| Crystal | Symmetry | lab value | Functional | Formation energy [eV/atom] |
|---|---|---|---|---|
| LiReO4 (lithium perrhenate) | F-43m | LiReO4 (phase not stated): formation enthalpy -1060.4 kJ/mol (298.15 K) | r2SCAN | -1.98 |